Simulation summary

crystal	space group	case	theory	remark	result
tetragonal BaIn₂Se₄	I422, no. 97	-	r2SCAN+rVV10	-	Ba-projected ⟨ωph⟩ 77 cm-1; In-projected ⟨ωph⟩ 126 cm-1; Se-projected ⟨ωph⟩ 132 cm-1
MoPt2-type WPt₂	-	-	PBEsol with spin–orbit coupling	-	ħω_p 5.7 eV; vF,rms 0.57 ×10⁶ m/s; N_↑(EF) + N_↓(EF) 0.58 per eV per atom; electron–phonon coupling constant λ 0.43; transport electron-phonon coupling constant 0.49; energy below which phonons contribute 50% of the transport coupling constant λtr 16 meV
tetragonal CaWO₄	-	-	r²SCAN	-	dE_g/dT due to thermal expansion at room temperature 0.02 meV/K; implicit (lattice dilation) part of the zero-point bandgap correction 5 meV; thermal expansion contribution to the band gap renormalization at room temperature (including zero-point expansion) 9 meV
orthorhombic Ta₂O₅	Cmcm, no. 63	-	r²SCAN	-	Ta-projected ⟨ωph⟩ 183 cm-1; O-projected ⟨ωph⟩ 469 cm-1
tetragonal BaMg₂Si₂	I4/mmm, no. 139	-	r²SCAN	-	single-axis rms displacement u_rms (Ba, 0 K) 0.039 Å; single-axis rms displacement u_rms (Mg, 0 K) 0.059 Å; single-axis rms displacement u_rms (Si, 0 K) 0.054 Å
monoclinic InTeBr	P2₁/c, no. 14	-	r2SCAN with spin–orbit coupling	-	thermopower S (undoped, T = 900 K) -192 μV/K
monoclinic AuAlTe	C2/m, no. 12	hole transport	r2SCAN with spin–orbit coupling	The undoped crystal's own electrons and holes change the coefficient by 10 μV/K or more up to 10²⁰ per cm³ at 300 K, up to 10²⁰ at 600 K and up to 10²⁰ at 900 K, and the second set's often at heavier doping and lower temperature too. Those values, of which some even have their sign reversed, hang on the overlap, and on giving electrons and holes the same relaxation time. r2SCAN can close a real gap. HSE06 gives these bands no gap	S (900 K, doping 1e+18 cm⁻³) -13 μV/K; S (900 K, doping 1e+19 cm⁻³) -12 μV/K; S (900 K, doping 1e+20 cm⁻³) -2 μV/K; S (900 K, doping 1e+21 cm⁻³) 47 μV/K
CuMnO3F	Imma	-	r2SCAN+U	-	formation energy per atom -1.43 eV per atom